MnTa3 (space group Pm-3n)
functional: r²SCAN-L
density of states within about 0.4 eV of the Fermi energy: 1.063 states/eV per atom

S3SeSnZr (space group Imm2)
functional: LAK
theoretical largest Eg near the Fermi energy: 0.553 eV
theoretical energy of the lowest unoccupied state relative to the highest occupied state: 0.553 eV

ScNi2B2C (space group I4/mmm), (100) surface, 8.4 Å film
functional: DFT-HSE06
work function φ: 4.21 eV

SrIrSi (space group P4/nmm)
functional: DFT (LDA)
remark: doubtful: it includes the strain energy of another functional's geometry
formation energy per atom: -0.76 eV per atom

O6RuSr2Ti (space group Fm-3m), Al substitutional on Ru (Al_Ru), 1 in 4
functional: DFT-PBEsol
remark: doubtful
density of states within about 0.4 eV of the Fermi energy: 0.232 states/eV per atom

Nb2Si2Ti(101) slab (space group P4/mbm), 9.2 Å film
functional: DFT (LDA)
work function φ: 4.08 eV

wurtzite silicon carbide
functional: GFN1-xTB (tight binding)
theoretical largest Eg near the Fermi energy: 2.685 eV
theoretical energy of the lowest unoccupied state relative to the highest occupied state: 2.685 eV
expt.: band gap 3.33 eV (2H, indirect, exciton gap)

Sn5Te6 (space group C2/m), I substituting for Te (site 1 of 2), 1 in 18
functional: DFT-HSE06
density of states within about 0.4 eV of the Fermi energy: 0.405 states/eV per atom

Al8ScV4 (space group I4/mmm), Ga substitutional on Al (Ga_Al) (10-fold site), 1 in 16
functional: PET-OMat-S (machine-learned potential)
energy of substitution: -0.03 eV

Bi2Ge3O9 (space group P6_3/m)
functional: MACE-MPA-0+D3(BJ) (machine-learned potential)
formation energy per atom: -1.74 eV per atom

Hf3Te2 (space group I4/mmm), K substitutional on Hf (K_Hf) (13-fold site), 1 in 15
functional: mBEEF
density of states within about 0.4 eV of the Fermi energy: 0.501 states/eV per atom

Al3Ga2InP6 (space group C2)
functional: DFT-PBEsol
CBM effective mass: 0.40 m0

Mg3SnZn2(110) slab (space group P4/mmm), 4.7 Å film
functional: DFT-PBEsol
remark: doubtful
work function φ: 3.82 eV

Ir2Si2Sr (space group I4/mmm), neutral Ir on the Si site (Ir_Si), 45-atom cell
functional: DFT-r2SCAN
mean radial displacement of the defect's first coordination shell (positive outward): -0.003 Å
max. displacement of host atoms: 0.048 Å

SrPt2Zn3 (space group P6/mmm), neutral Sr interstitial, 36-atom cell, from the pure elements
functional: DFT-r2SCAN
remark: doubtful
E_f: 2.97 eV

wadsleyite (Mg2SiO4) (space group Imma), In substituting for Si, 1 in 4
functional: DFT-HSE06
unit cell dimension a: 5.806 Å
lattice parameter b: 11.68 Å
unit-cell parameter c: 8.398 Å
average distance from the impurity site to the 4 nearest atoms: 2.027 Å
relative change in mean atomic volume: 5.835 %